Computed values

| compound | space group | case | method | remark | result |
|---|---|---|---|---|---|
| CaPd3Si2 | Imm2, No. 44 | Ta_Ca (site 2 of 2), 1 in every 6 substituted | PBEsol | - | unit-cell parameter a 7.163 Å; b-axis lattice constant 9.639 Å; c 5.604 Å; mean dopant–neighbour distance over the 20 closest atoms 3.274 Å; relative change in volume per atom -2.013 % |
| BaSc4Al5 | P4/mmm, No. 123 | Sn_Al (site 3 of 3), 1 in every 20 substituted | r2SCAN | - | energy of substitution 0.05 eV |
| RbCO | Fmmm, No. 69 | - | HSE06 | - | calculated bandgap energy 3.39 eV |
| CuAuAl2Se4 | I-4, No. 82 | - | PBEsol | doubtful: the cell and its end members may not have kept one structure | alloy formation enthalpy from the I-42d parent compounds CuAlSe2 and AuAlSe2 1.039 meV/atom |
| NpOs2Si2 | I4/mmm, No. 139 | (1 0 0) surface plane, 4.1 Å slab | PBEsol+SOC | - | WF 4.49 eV |
| Cu12AlGe3 | Im-3m | - | WC | - | density of states N(E) averaged over approximately EF ± 0.4 eV 0.314 states/eV per atom |
| Sr3GaO | Pm-3m, No. 221 | - | PBEsol+D3(BJ) | - | density of states N(E) averaged over approximately EF ± 0.4 eV 0.678 states/eV per atom |
| La5As4Bi | R-3m, No. 166 | (11-20) surface plane, 8.7 Å slab | r2SCAN | - | IP 3.45 eV |
| NaCdAs | Pnma, No. 62 | (0 0 1) surface plane, 4.0 Å slab | r2SCAN | - | IP 3.33 eV |
| GdO2 | C2/m, No. 12 | (0 1 0) surface plane, 3.9 Å slab | HISS | - | net magnetic moment μ 2.33 μ_B/atom |
| Ag3In | P63/mmc | - | PBEsol | - | formation energy per atom -0.07 eV/atom |
| Ni2Se3S | - | two-dimensional (2D) nanosheet | HSE06 | - | calculated largest energy gap near the Fermi level 0.498 eV; calculated E_gap (HOMO-LUMO) 0.498 eV |